cubic NbCoRhGa in F-43m | r2SCAN | NN Co–Ga separation: 2.64 Å | NN Nb–Co separation: 2.64 Å | NN Nb–Rh separation: 2.64 Å
Sr3ScCrO6 in R-3c | r2SCAN+U | elastic tensor component C11: 216 GPa | elastic tensor component C12: 78.4 GPa | elastic tensor component C13: 52.4 GPa | elastic tensor component C33: 307 GPa | elastic tensor component C44: 64.7 GPa | elastic tensor component C14: 8.7 GPa
monoclinic RbSrFeBr5 in C2/c | r2SCAN+U+rVV10 | average net Bader charge per Rb atom: 0.87 e | average net Bader charge per Sr atom: 1.59 e | average net Bader charge per Fe atom: 1.22 e | average net Bader charge per Br atom: -0.74 e
Rb2LiVCl6 in C2/m | r2SCAN+U | Bader volume averaged over Rb sites: 27.9 Å^3 | Bader volume averaged over Li sites: 3.6 Å^3 | Bader volume averaged over V sites: 9.2 Å^3 | Bader volume averaged over Cl sites: 30.5 Å^3